HSE06 run on orthorhombic Sn2Sr5As6 (space group Pbam) finished: calculated electronic band gap = 0.7 eV
r2SCAN run on orthorhombic Bi4Ti3Ca (space group Fmmm) (remark: metallic, and in good metals electrons carry most of the heat) finished: Pugh ratio (K/G) = 1.55, longitudinal wave velocity = 3.63 km/s, vt = 2.14 km/s, mean sound velocity vm = 2.37 km/s, Debye temperature θD = 243 K, glass limit of κ_lat = 0.52 W/mK
r2SCAN+rVV10 run on monoclinic La6AsS5 (space group C2/m) finished: λ_dip (reflectance) = 560 nm, minimum reflectance of the dip = 9 %
r2SCAN run on monoclinic Ga2Cu4Mg3 (space group C2/m) finished: mean Bader atomic volume of magnesium = 6.7 Å³, mean Bader atomic volume of copper = 20.4 Å³, mean Bader atomic volume of gallium = 20.9 Å³
r2SCAN run on monoclinic Pd2Ni2Zr2HfAs4 (space group Pm) finished: 11 component of the elastic stiffness tensor in Voigt notation = 195 GPa, 12 component of the elastic stiffness tensor in Voigt notation = 100 GPa, 13 component of the elastic stiffness tensor in Voigt notation = 92.5 GPa, 22 component of the elastic stiffness tensor in Voigt notation = 215 GPa, 23 component of the elastic stiffness tensor in Voigt notation = 109 GPa, 33 component of the elastic stiffness tensor in Voigt notation = 242 GPa
r2SCAN+rVV10 run on tetragonal SnInCsBr4 (space group I4mm) finished: per-atom electron population of the occupied Cs(5p) states = 6.0, Cs 5p-band center vs. VBM (occupied states) = -8.86 eV, per-atom electron population of the occupied In(5s) states = 2.0, In 5s-band center vs. VBM (occupied states) = -3.84 eV, per-atom electron population of the occupied In(5p) states = 0.7, per-atom electron population of the occupied Sn(5s) states = 1.9
r2SCAN+U run on Na2MnSiO4(CO3) (space group P21/m) finished: per-atom electron population of the occupied O(2p) states = 5.0, O 2p-band center vs. VBM (occupied states) = -2.87 eV
r2SCAN run on monoclinic HfCrAgS4 (space group P2) finished: splitting between the top valence band and the next same-spin band = 0.02 eV
r2SCAN+rVV10 run on monoclinic NpCu2Br6 (space group P21/c) finished: energy above the convex hull = 17 meV/atom, atomization energy per atom = 3.53 eV/atom, calculated density = 5.38 g/cm3, formation enthalpy with spin-orbit coupling = -1.071 eV/atom
r2SCAN+rVV10 run on triclinic C13H18N4O2S (space group P-1) finished: main component Vzz of the EFG tensor at S = 21.5 ×10²¹ V/m², asymmetry parameter of the electric field gradient at S = 0.54, magnitude of the S quadrupole coupling constant = 36.1 MHz, highest ν_NQR(S) = 18.9 MHz
r2SCAN run on tetragonal TaLa4N5 (space group I4) finished: 16 component of the elastic stiffness tensor in Voigt notation = 2.4 GPa
r2SCAN+rVV10 run on monoclinic AuAgTe2S2 (space group P2/c) finished: interband contribution to ε2 at 0.5 eV = 2.3, interband contribution to ε2 at 0.75 eV = 7.6, interband contribution to ε2 at 1 eV = 18, interband contribution to ε2 at 1.25 eV = 19, interband contribution to ε2 at 1.5 eV = 15, interband contribution to ε2 at 2 eV = 17
r2SCAN run on monoclinic VPbTlO5 (space group C2/c) finished: mean Bader atomic volume of thallium = 16.0 Å³, mean Bader atomic volume of lead = 21.4 Å³, mean Bader atomic volume of vanadium = 7.6 Å³, mean Bader atomic volume of oxygen = 15.0 Å³
r2SCAN+rVV10 run on rhombohedral BiAgMg (space group R3m) finished: Ag-4d N(EF) per eV per Ag atom = 0.033, Bi-6s N(EF) per eV per Bi atom = 0.010, Bi-6p N(EF) per eV per Bi atom = 0.41
r2SCAN+rVV10 run on monoclinic Bi2Zn2Ba3Sb2 (space group C2/m) finished: formation energy per atom = -0.9 eV/atom
r2SCAN+U run on tetragonal CrMg30CuO32 (space group P4/mmm) finished: energy above the convex hull = 23 meV/atom, calculated density = 3.78 g/cm3